First-principles data

We ran DD-r²SCAN on a Zn-on-Ti substitution in anatase titanium(IV) oxide (total magnetic moment 2 μB for q = +2 and 1 μB for q = +1) (remark: the same atoms are lower as another defect; such values missed their lab check) and found that its accepting-mode phonon energy ħΩ for charge state +2, along the +2/+1 configuration coordinate is 40 meV, its reorganization energy in charge state +1, from the optimized geometry of charge state +2 is 1.46 eV, its Huang–Rhys factor in charge state +1, starting from the geometry of charge state +2 is 29, its accepting-mode phonon energy ħΩ for charge state +1, along the +2/+1 configuration coordinate is 47 meV and its FWHM at 0 K of the luminescence from electron capture by a centre of charge +2 is 0.65 eV.
When a Mg-on-Al substitution in rhombohedral perovskite lanthanum aluminium oxide (total magnetic moment 1 μB for q = 0 and 0 μB for q = -1) is calculated with HISS (remark: such values missed their lab check), the accepting-mode phonon energy ħΩ for charge state 0, along the 0/-1 configuration coordinate is 30 meV, the reorganization energy in charge state -1, from the optimized geometry of charge state 0 is 1.57 eV, the Huang–Rhys factor in charge state -1, starting from the geometry of charge state 0 is 39, the accepting-mode phonon energy ħΩ for charge state -1, along the 0/-1 configuration coordinate is 36 meV and the FWHM at 0 K of the luminescence from electron capture by a centre of charge 0 is 0.67 eV.